1. Sc₃Ge₆SbTe₁₂ (11-1) surface [P-1, triclinic]: r²SCAN+rVV10 surface energy 0.4 J/m²
2. FeCoNiGa (210) surface [F-43m, cubic]: DFT-r2SCAN surface energy 2.2 J/m²
3. BaCu₂Si (0001) surface [P6₃/mmc, hexagonal]: DFT-r2SCAN surface energy 0.8 J/m²
4. SrLuMgGa₂Se₆F (2-1-11) surface [P312, trigonal]: r²SCAN+rVV10 surface energy 0.6 J/m²
5. TaMnSb (100) surface [F-43m, cubic]: DFT-r2SCAN surface energy 1.9 J/m²
6. K₃CaHP₂O₈ (201) surface [C2/m, monoclinic]: DFT-r2SCAN surface energy 0.5 J/m²
7. FeGa4 [Im-3m], (211) surface: DFT-r2SCAN surface energy 1.1 J/m²
8. Al4GeO8 [C2/m], (20-1) surface: DFT-r2SCAN surface energy 1.1 J/m²
9. TiZnSb2 [I-42d], (101) surface: r²SCAN+rVV10 (remark: may be polar) surface energy 0.3 J/m²
10. Sc₄ZrN₄ (201) surface [C2/m, monoclinic]: DFT-r2SCAN surface energy 1.8 J/m²
11. Ba₈Nb₇O₂₄ (0001) surface [P3m1, trigonal]: DFT-r2SCAN surface energy 0.5 J/m²
12. RbAg7Bi8F32 [P4/mmm], (101) surface: DFT-r2SCAN surface energy 0.3 J/m²